CoMgRhZr [P-42m], at the lattice parameters of MgZrRuRh by MACE-MPA-0 (machine-learned potential) => polycrystalline shear modulus in the Voigt-Reuss-Hill approximation 47.88 GPa, Hill-averaged Young's modulus 124.1 GPa, elastic tensor component C11 157.3 GPa, elastic tensor component C12 83.62 GPa, elastic tensor component C13 69.16 GPa, elastic tensor component C33 153.8 GPa
AuCeOS [Cmme], applied [010]–[001] shear of +5.4% by DFT-r2SCAN => net magnetic moment μ 0.23 Bohr magnetons per atom